K2Sn2O3 (space group I213)
functional: hybrid DFT (HSE06)
theoretical electronic band gap: 1.75 eV

CsRu2Ir2Ga2As2 (space group P-4m2)
functional: DFT (r2SCAN)
density: 9.51 g/cc
energy relative to competing phases: 194 meV atom⁻¹
E_coh per atom: 4.66 eV atom⁻¹
DOS at the Fermi level: 0.58 per eV per atom

Al2Ge5O13 (space group #2)
functional: r2SCAN+rVV10
magnetic moment per atom: 0.00 μB/atom

TiSn6O8 (space group #82)
functional: hybrid DFT (HSE06)
theoretical electronic band gap: 2.60 eV

CoNi9 (space group #63)
functional: DFT (r2SCAN)
volume per atom: 10.6 Å³ per atom

Hf2ZrN (space group P63/mmc), neutral N vacancy, N-rich
functional: DFT (r2SCAN)
formation energy E_f: 3.60 eV

ZrRhIr2Au2 (space group #12)
functional: DFT (LDA)
bulk modulus: 249 GPa

HgCdBe3Se5 (space group C2221)
functional: r2SCAN+rVV10
donor level depth E_C − E_D (hydrogenic model): 26.8 meV
a_B* of a hydrogen-like donor: 25.1 Å
effective static dielectric constant seen by a point charge: 10.7

Nb7Co6Au6Hg2Sn7 (space group Amm2)
functional: DFT (r2SCAN)
magnetic moment per atom: 0.00 μB/atom

AcVO4 (space group #62)
functional: r2SCAN+rVV10
formation energy per atom: -3.32 eV atom⁻¹

BeGaAsTe(110) surface (space group #17)
functional: r2SCAN+rVV10
ionisation energy: 5.31 eV

Ag13Zn2 (space group #2)
functional: DFT (r2SCAN)
magnetic moment per atom: 0.00 μB/atom